Simulation summary

Al2B2F2O6Sn (space group No. 141), point defect O(F); r2SCAN with HSE06 band edges; charge-state transition level (0/+1) referenced to the VBM 0.06 eV; charge-state transition level (0/+1) under the CBM 5.28 eV; charge-state transition level (-1/0) referenced to the VBM 1.51 eV; charge-state transition level (-1/0) under the CBM 3.82 eV
Cu2PdPt (space group No. 123); r2SCAN meta-GGA; Vzz(Pt) -1.34 ×10²¹ V/m²; Pt-site field-gradient asymmetry parameter 0.00
ordered Hg0.2Cd0.8Te (space group No. 160); HSE06 + spin-orbit coupling; undoped electrical conductivity over relaxation time along the c axis at 600 K 0.0014 ×10¹⁸ per Ω m s; undoped electrical conductivity over relaxation time along the c axis at 900 K 0.027 ×10¹⁸ per Ω m s
Ba4GeO (space group No. 15); r2SCAN meta-GGA; free-carrier plasma frequency 0.28 eV; root mean square (RMS) electron velocity on the Fermi surface 1.34 ×10⁵ m/s; ρλ 939 ×10⁻¹⁶ Ω m²; minimum plasma frequency 0.17 eV; Drude plasma energy (maximum over directions) 0.40 eV; ρ0λ along the best axis 498 ×10⁻¹⁶ Ω m²
ordered In0.5Ga0.5F3 (space group No. 148), holes in the valence band; HSE06 + spin-orbit coupling (remark: The holes are so heavy that they may hop rather than move in bands, which the calculation assumes); S (300 K, doping 1e+18 cm⁻³) 779 μV/K; S (300 K, doping 1e+19 cm⁻³) 580 μV/K; S (300 K, doping 1e+20 cm⁻³) 384 μV/K; S (300 K, doping 1e+21 cm⁻³) 198 μV/K
Mn3Cr4CmO12 (space group No. 204), at 300 kelvin; r2SCAN+U; frequency at which the normalised accumulated lattice thermal conductivity for 100 nm crystallites reaches 50% 131 cm^-1; frequency at which the normalised accumulated lattice thermal conductivity for 100 nm crystallites reaches 90% 371 cm^-1
Cu2LaO2PuSe2 (space group No. 99); r2SCAN meta-GGA; minimum Pu–O interatomic distance 2.33 Å; minimum La–O interatomic distance 2.38 Å; minimum Cu–Se interatomic distance 2.49 Å
ZnMoO4 (space group P-1), at 300 K; r2SCAN meta-GGA; four-phonon share of heat-carrying phonon scattering in per cent 9; Wigner coherence term as a percentage of total κL 34
MnSb(10-10) on Pb2ZrTiO6(100) [perovskite (110)]; r2SCAN+rVV10 with HSE06 band edges (remark: this method failed a lab check: a barrier's change between two metals on one substrate); n-type Schottky barrier 0.22 eV; p-type Schottky barrier 2.89 eV
Ba3Pd8Pt (space group No. 166); r2SCAN meta-GGA; Vzz(Pt) -26.6 ×10²¹ V/m²; Pt-site field-gradient asymmetry parameter 0.00
rhombohedral perovskite AlLaO3, nearest-neighbor V(O)–Ca(La) pair; HSE06 hybrid DFT (remark: a level of Ca_La–v_O may be missing); association energy for Ca(La)^{0} + V(O)^{+2} ⇌ (Ca(La)–V(O))^{+2} (energy released on pairing) 0.20 eV; association energy for Ca(La)^{-1} + V(O)^{+2} ⇌ (Ca(La)–V(O))^{+1} (energy released on pairing) 0.43 eV; association energy for Ca(La)^{-1} + V(O)^{+1} ⇌ (Ca(La)–V(O))^{0} (energy released on pairing) 0.15 eV; association energy for Ca(La)^{-1} + V(O)^{0} ⇌ (Ca(La)–V(O))^{-1} (energy released on pairing) -0.07 eV
Sr3La(CN2)2F5 (space group Cm); r2SCAN meta-GGA; square root of the per-axis mean-square displacement (MSD) of Sr at 298 K 0.091 Å; square root of the per-axis mean-square displacement (MSD) of La at 298 K 0.078 Å; square root of the per-axis mean-square displacement (MSD) of C at 298 K 0.100 Å; square root of the per-axis mean-square displacement (MSD) of N at 298 K 0.127 Å; square root of the per-axis mean-square displacement (MSD) of F at 298 K 0.103 Å
La2RuSi2 (space group C2/m); r2SCAN meta-GGA; calculated E_gap 0.00 eV
Sr8AuZn2 (space group P-1); r2SCAN meta-GGA; Zn quadrupolar coupling magnitude 4.19 MHz; highest-frequency Zn NQR line 1.14 MHz
CuLaOSe (space group No. 129); GW (G0W0@r2SCAN); calculated E_gap 2.82 eV [observed: band gap 2.8 eV (ZrCuSiAs type)]
FHfKS2 (space group No. 11), point defect N(S), Wyckoff position 2e (0.68, 0.25, 0.97), at the chemical potential limit most favorable to the defect; r2SCAN with HSE06 band edges (remark: further charges may be stable); formation energy with the Fermi level at midgap 1.55 eV
Mg2OSe (space group No. 59), point defect O(Se); r2SCAN with HSE06 band edges; charge-state transition level (0/+1) referenced to the VBM 0.18 eV
Mg2Co5CuB2 (space group Pbam); r2SCAN + spin-orbit coupling; MAE/V 0.061 MJ/m³; magnetocrystalline anisotropy energy 0.0082 meV per magnetic atom
IrSn2 on an InGaAs2(001) substrate; r2SCAN with HSE06 band edges (remark: this method failed its lab check); n-type Schottky barrier 0.09 eV; p-type Schottky barrier 0.43 eV
Ba4RhSbO8 (space group Cmmm), interstitial H, in the growth that favours it most; r2SCAN with HSE06 band edges (remark: further charges may be stable); E_form at the VBM (q = +1) -0.52 eV
Ba3Sr2Ag (space group Immm); r2SCAN meta-GGA; volume per atom 56.7 Å3/atom
double perovskite Ba2LuO6Sb, holes in the valence band; HSE06 + spin-orbit coupling; S (300 K, doping 1e+18 cm⁻³) 747 μV/K; S (300 K, doping 1e+19 cm⁻³) 549 μV/K; S (300 K, doping 1e+20 cm⁻³) 352 μV/K; S (300 K, doping 1e+21 cm⁻³) 164 μV/K
BiF6KLi (space group No. 163); r2SCAN shifted to the HSE06 gap; calculated excess of the optical onset over the energy gap 0.13 eV; absorption threshold for vertical transitions at α = 10 μm⁻¹ 1.63 eV; ideal solar cell efficiency for a 0.5 μm thick absorber with direct absorption only 5.4 %
O8SSb2Te (space group No. 2), holes in the valence band; HSE06 + spin-orbit coupling; maximum PF/τ at 300 K with a Seebeck coefficient of at least 100 μV/K in magnitude 9.0 ×10¹⁰ W/(m K² s)
Co2FeLa8 (space group No. 12); r2SCAN meta-GGA; Vzz(Fe) -3.37 ×10²¹ V/m²; Fe-site field-gradient asymmetry parameter 0.38; Vzz(Co) -8.45 ×10²¹ V/m²; Co-site field-gradient asymmetry parameter 0.61; Co quadrupolar coupling magnitude 85.8 MHz; highest-frequency Co NQR line 17.7 MHz
In5PtY3 (space group No. 189); r2SCAN meta-GGA; Vzz(Pt) 1.04 ×10²¹ V/m²; Pt-site field-gradient asymmetry parameter 0.00
Ag2BaS4Sn (space group No. 23), r²SCAN-relaxed geometry; evGW0; calculated direct band gap 2.61 eV
ILi (space group No. 225); HSE06 hybrid DFT; frequency of the highest optical mode at Γ with LO–TO splitting 275 cm^-1; ωLO(Γ) 275 cm^-1
CuS(0001) on CdTe(110); r2SCAN+rVV10 with HSE06 band edges (remark: this method failed a lab check: a barrier's change between two metals on one substrate); n-type Schottky barrier 0.83 eV; p-type Schottky barrier 0.46 eV
Ga(010)/PbI2 monolayer contact; r2SCAN+rVV10; E_vac(with sheet) − E_vac(without sheet) -0.247 eV
LaTe2 (space group No. 28), electrons in the conduction band; HSE06 + spin-orbit coupling; S (600 K, doping 1e+20 cm⁻³) -11 μV/K; S (600 K, doping 1e+21 cm⁻³) -58 μV/K
CrV2O6 (space group P-1); r2SCAN+U shifted to the HSE06 gap; calculated excess of the optical onset over the energy gap 0.02 eV; ideal solar cell efficiency for a 0.5 μm thick absorber with direct absorption only 10.6 %